First-principles data

We ran DFT-PBEsol on BaCaHg₂Al₂ in P-3m1, No. 164 and found that its bulk modulus is 47 GPa.
When Sr₂AlBiO₆ in I4/m, No. 87 is calculated with DFT (r2SCAN), the me* is 0.38 m_0.